Calculated properties

Formula, Symmetry, Case, Theory, Surface formation energy [J/m²]
Bi6RuO12 (1-10), P-1, -, r²SCAN, 0.29
YNiGa3Ge (118), I4mm, nonmagnetic calculation, r²SCAN, 1.05